Calculations on the reactant-side complex (gas-phase protolysis, AlFI2 + HI → AlI3 + HF) (singlet) with ωB97X-D3(BJ) yield a d(H–F) for the bond formed by the reaction of 3.68 Å and a Mayer bond order for the hydrogen–fluorine bond established in the course of the reaction of 0.00. With r²SCAN+rVV10, we obtain for the band of the antisymmetric deformation of CH3 bonded to O (6 modes per cell) at the reacting site after the step Si-H* + Hf(OMe)4 → Si-Hf(OMe)3* + MeOH on Si(100)-(2×1), with one H on each dimer atom (1.2 nm² cell) (remark: the product may have lower forms) a ν̃_harm of the band's lowest-wavenumber component of 1480 cm^-1 and a harmonic wave number of the uppermost mode in the band of 1486 cm^-1. With optB88-vdW//rev-vdW-DF2, we obtain for the SiH2-elimination step cyclo[C(CH3)(SiH2)CHCHCHCH]* → (MeCp)* + SiH2* on an Si-terminated HfSi(210) slab (cell axes ordered b < c < a) (remark: not checked against measurements) an energy of reaction with all species adsorbed separately of -0.92 eV. Calculations on a Mn-for-Si substitution in sinoite (disilicon dinitride oxide) (net spin 4 μB at charge -1 and 5 μB at charge -2) with DD-r²SCAN (remark: such barriers missed their lab check, and real ones can be far lower) yield an electron capture barrier Eb (classical, CCD, initial charge state q = -1) of 1.67 eV, an Eb (Marcus), electron capture, q = -1 of 1.46 eV and a Marcus barrier for hole capture in charge state -2 of 2.36 eV. Calculations on the reaction Si-O + HBr → Si-Br + H-O of one molecule with one Si-O bond in non-crystalline SiO2 of normal mass density from a bond-switching simulation (at the bond with the lowest transition state found) with r²SCAN+rVV10 (remark: barely checked against measurements; the glass is a bond-switching model; probably about 0.2 eV too low, to judge by coupled cluster on molecules; the attacked bond doesn't fully break) yield an energy barrier relative to the most stable pre-reaction complex at the bond of 0.44 eV. With PBEsol ΔSCF on r²SCAN+rVV10 geometries, we obtain for a W atom (in Cl4W; bonded to 4 Cl, and to 4 Co of the surface) of the adsorbed product of the step WCl5 → WCl4* + Cl* on pristine Co(0001) (coverage 1.19 per nm²) (remark: not checked against measurements; the program warned about the relaxation's electronic state; the product may have lower forms; about the mean of a spin-split line; less sure for a transition metal in a compound) an EB(W 4f7/2) + Φ(adsorbate-free surface) − EB(W 4f7/2 of W bonded to 6 F in gas-phase WF6) of -7.79 eV. Calculations on a Ti–Zr defect pair (Ti_Al–Zr_Al) in AlN (aluminum nitride) (charge -1, spin 1/2, about Cs symmetry, nucleus: Al with 4 N at 1.80 to 1.91 Å, 3.19 Å from the atom with the most spin, mean of 2 alike) with hybrid DFT (HSE06) (remark: the ground state is unsure; the isotropic part lacks core polarization) yield an isotropic ²⁷Al HFCC of 22.7 MHz and a ²⁷Al dipolar hyperfine coupling b (A∥ = a_iso + 2b) of 1.44 MHz. Calculations on the recoil ejection of AlCl2 from the surface of initially clean Al(110) with 8.9 Cl atoms added per nm² (kick along the outward normal to the group AlCl2 as a whole, which has 2 Al-Cl bonds to the surface and whose Al lies 1.66 Å below the highest atom, 0.90 nm² cell at 0 K, one trajectory after a recoil of 3.123 eV) with r²SCAN molecular dynamics (remark: may be off, as the trajectory didn't conserve energy well) yield a potential energy change at 251.86 fs of 1.46 eV, a potential energy change at 318.06 fs of 1.74 eV and a potential energy change at 582.97 fs of 1.89 eV. Calculations on a C atom (in C6H8Ru; bonded to 2 H and 2 C; one of 2 alike) of reacted (benzene)(1,3-cyclohexadiene)ruthenium (split into C6H8Ru (on O and Ru) and C6H6 (with no bond to the surface)) on O(2×2)/Ru(0001) surface with hcp-site O at 1/4 ML coverage (coverage 0.99 per nm²) with RPBE ΔSCF on r²SCAN+rVV10 geometries (remark: not checked against measurements; other products may be lower) yield a core-level C 1s binding-energy shift (relative to C bonded to 2 H and 2 C in gaseous Ru(C6H6)(chd), after adding the adsorbate-free surface's work function) of 0.22 eV. Calculations on an O atom (bonded to 2 In, 1 Ga and 1 Zn; 2.87 Å from the defect) at interstitial H (charge +1; as a hydroxyl; nearest metals Ga at 2.3 Å, Ga at 2.6 Å, In at 2.7 Å, Ga at 2.8 Å and In at 3.0 Å) in amorphous oxide with a metal composition of In:Ga:Zn = 1:2:1 with LAK on r²SCAN geometries (remark: such values missed their lab check; a learned potential made the glass) yield a ¹⁷O NMR quadrupolar coupling parameter C_Q of -3.37 MHz. With ωB97X-D3(BJ), we obtain for the transition state of the gas-phase protolysis SiI(OCH3)3 + HI → SiI2(OCH3)2 + CH3OH (singlet path) an abs(ν_imag) of 50 cm^-1 and a Σq_Hirshfeld (atoms of reactant 1) of 0.14 e. With PBEsol on HSE06 geometries, we obtain for a Mg–S defect pair (Mg_Hf–S_O) in monoclinic hafnia (charge +1, spin 1/2, on the O site with 3 Hf at a mean 2.08 Å, about C1 symmetry, nucleus: O with 3 Hf at 2.10 to 2.18 Å and 1 Mg at 2.13 Å, 2.92 Å from the atom with the most spin) (remark: this charge is never the stable one) a ¹⁷O Fermi contact term of -6.89 MHz, a ¹⁷O anisotropic HFCC A_aniso (A∥ = A_iso + 2A_aniso) of -3.84 MHz and an integrated spin magnetization in the atom's Voronoi volume of 0.025 electrons. Calculations on the gas-phase dissociation Pt(OH)(Me-amd)⁺ → Pt(OH) + Me-amd⁺ (rearranged) (Me-amd: N,N'-dimethylacetamidinato) with ωB97M-V//ωB97X-D3(BJ) (remark: not checked against measurements) yield a dissociation energy at 0 K of 4.52 eV. With HSE06-D3(BJ)//r²SCAN+rVV10, we obtain for the reaction I* + H* → HI(g) (recombinative desorption) at the two atoms of one dimer (Ge-I and Ge-H) on otherwise saturated Cl/Si(001)-(2×1) surface (2.36 nm² cell) (remark: its k-points omit Γ, so the gap may be too wide) a vacuum-aligned lowest empty level of the slab after reaction and purge of any gaseous product of -4.80 eV. Calculations on a Ga dangling bond back-bonded to three N atoms near the interface of SiO2 on the polar faces of GaN (0.7 Å into the GaN from interface 1, the Ga face, (0001), of GaN against SiO2, total charge 0, reaction: among the atoms of Ga-H + HCl, a step that breaks Ga-H and O-H and forms Ga-Cl and H-H) with DFT (r2SCAN) (remark: one path at one site in one model; a more direct path may be much lower; only H's modes are counted; not checked against measurements) yield a forward-barrier shift from zero-point motion with hydrogen of -0.097 eV, a ZPE(TS) − ZPE(initial state), D isotope of -0.069 eV, a zero-point energy correction to the reverse barrier for hydrogen of -0.037 eV, a ΔE_ZPE,rev (D) of -0.026 eV, a ΔE_ZPE (reaction, H) of -0.060 eV and a difference in zero-point energy between products and reactants, with deuterium of -0.042 eV. With r²SCAN+rVV10//rev-vdW-DF2, we obtain for the reaction MoO2(acac)2(g) + 4/3 BH3(g) → Mo(s) + 4/3 BH2OC(CH3)(CHC(CH3)(O))(g) + 10/3 CO(g) + 3 H2(g) (acac: acetylacetonate) (remark: this method missed its lab check, putting depositions too far uphill) a ΔE_elec of reaction of 4.14 eV, a reaction free energy at 200 °C with each gas at 1 bar of -0.07 eV, a reaction free energy at 300 °C with each gas at 1 bar of -0.81 eV and a reaction free energy at 400 °C with each gas at 1 bar of -1.55 eV. Calculations on the transition state of the gas-phase protolysis Pt(CH3)2(NH2)Cp + NH3 → Pt(CH3)(NH2)2Cp + CH4 (singlet path) with ωB97X-D3(BJ) yield a length of the developing hydrogen–carbon bond of 1.35 Å and a Mayer bond order of the developing hydrogen–carbon bond of 0.53. Calculations on thermal ABC-type ALD of Ni2Al3 (A = Ni(CH2CHCH2)2, B = AlI3, C = H2) on Al-terminated Ni2Al3(10-11) (doses: 10 Pa for 2 s then 100 Pa for 10 s then 100 Pa for 10 s, with 5 s purges) with a mean-field microkinetic model on r²SCAN+rVV10//rev-vdW-DF2 (worse than guessing on published processes) (remark: this model missed its lab check; growth from the precursor alone may be false; the precursor already loosens a ligand as it lands; the model has no sink for the precursor's carbon, so any that stays limits growth; saturation is unsure, as dense layers rebuild the surface; no growth of Ni2Al3, with solid C favoured; that may be false, as this functional puts deposition too far uphill; not yet steady) yield a net Al growth per cycle at 100 °C of 0.00 atoms/nm² and a net Ni growth per cycle at 100 °C of 0.00 atoms/nm². Calculations on the reaction Se-Se + H2O → Se-OH + H-Se of one molecule with one Se-Se bond in non-crystalline As2Se3 (at one 2.36 Å bond picked as typical, with the attacked Se bonded to 1 Se and 1 As, and the leaving Se to 1 Se and 1 As at an angle of 108° to the bond) with transition-state theory on r²SCAN+rVV10 (remark: not checked against measurements; a learned potential made the glass; may be several orders of magnitude too high; the highest of 2 saddles; no tunnelling or back reaction) yield a log₁₀ of the elementary-step rate constant in s⁻¹ once the molecule has reached the bond, at 25 °C of -29.6 and a log10 of the reaction rate per bond in s⁻¹ at 25 °C, in equilibrium with the gas at 1 bar of -30.2. With rev-vdW-DF2//r²SCAN+rVV10, we obtain for Si2Cl6 adsorption on GaN(0001) covered by NH2 on 0.75 and NH3 on 0.25 of the top Ga atoms (coverage 0.95 per nm², intact) (remark: not checked against measurements; the slab has an unscreened polarization field; at best metastable, as a reacted form is lower in r2SCAN+rVV10) an adsorbate binding energy Eb (more negative = stronger binding) of -0.43 eV. Calculations on an O atom (bonded to 1 Ga and 2 Zn; 3.04 Å from the defect) at an O vacancy holding one H (charge -1; as H on metal; the missing O was bonded to 2 Ga and 1 Zn; nearest metals Zn at 1.7 Å, Ga at 1.7 Å, Ga at 2.1 Å, Zn at 3.4 Å and Ga at 3.5 Å) in amorphous ternary oxide containing gallium and zinc in a mole ratio of 1 to 1 with DFT (r2SCAN) (remark: not checked against measurements; a learned potential made the glass; metals trap two of the electrons; without the cell's charged background, about 0.2 eV higher per unit of positive charge; with the core hole its sign may differ) yield an O 1s binding energy shift without final-state effects, relative to the O average in the defect-free film of -0.64 eV and an initial-state oxygen 1s core-electron binding energy minus that of the same atom without the defect of 0.00 eV. Calculations on γ-InSe (R3m) doped with Zn on 6.25% of the In sites (1.1×10²¹ cm⁻³) (bulk layered crystal, periodic array of neutral dopants, site beside 3 Se and 1 In (in its layer's lower half, along z), at the undoped r2SCAN+rVV10 lattice, site symmetry 3m, no spin-orbit coupling) with LAK on r²SCAN+rVV10 geometries (remark: not checked against measurements; another form is close in energy, and other methods may prefer it) yield a doping-induced valence band edge shift (aligned at the host cores) of 0.182 eV, a spectral weight PKm(k) of the valence band edge state of 92 %, a proportion of the VBM wavefunction residing on Zn of 2.4 %, an exchange splitting of the valence band maximum (minority minus majority spin) of 0.153 eV, a ΔE_CBM (doped minus undoped, host cores aligned) of 0.088 eV and a retained spectral weight at the conduction band minimum (CBM) of 96 %. Calculations on a Be–Sn defect pair (Be_Ga–Sn_Ga) in monoclinic gallium(III) oxide (charge 0, on the Ga site with 4 O at 1.84 to 1.87 Å and the Ga site with 6 O at 1.94 to 2.08 Å, atom: O with 1 Be at 1.91 Å, 1 Sn at 2.04 Å and 2 Ga at 2.09 to 2.10 Å, 1.9 Å from the defect) with r²SCAN ΔSCF (remark: such values missed their lab check) yield an O 1s core-level shift relative to the same site in the perfect crystal of -0.39 eV, an O 1s XPS chemical shift vs. the mean of all oxygen sites in the defect-free crystal of -0.29 eV, an initial-state term of ΔEB(O 1s) (defective minus perfect crystal, same site) of -0.30 eV and a screening contribution to the O 1s binding-energy shift with respect to the corresponding site in the pristine crystal of -0.09 eV. With hybrid DFT (HSE06), we obtain for a Cd-for-Al substitution in ordered In0.125Al0.875N in #8 (an ordered alloy, on the 2a site with 4 N neighbours at a mean 1.91 Å) a dNN(Cd–N) at q = +1 of 2.12 Å and an off-center distance of the Cd dopant, charge state +1 of 0.10 Å.